hydroxyl-covered α-Al2O3(0001) surface bearing 15.3 bridging OH groups nm⁻², reaction O-AlMeCl* + O3 → O-AlCl(CH2-OOOH)* (oxidant's insertion; following O-H* + AlMe2Cl → O-AlMeCl* + CH4; the grafted Al is bonded to one O and two OH of the surface), slab model with a 1.37 nm² lateral cell / r2SCAN+rVV10 / d(C–O) at the TS (bond formed): 3.14 Å / d(H–O) at the TS (bond formed): 1.19 Å / R(C-H) in the transition-state geometry, bond broken: 1.38 Å / lower bound on the TS imaginary frequency: 885 cm-1